Calculated properties

Formula	Space group	Method	Result
Y₃NiRu	Pmmn	r2SCAN	formation energy -0.28 eV/atom
Mn₂Pd₆Au	Fmmm	r2SCAN	field gradient Vzz (Mn) -1.22 ×10²¹ V/m²; field gradient's asymmetry (Mn) 0.20; quadrupole coupling size (Mn) 9.74 MHz; highest NQR line (Mn) 2.90 MHz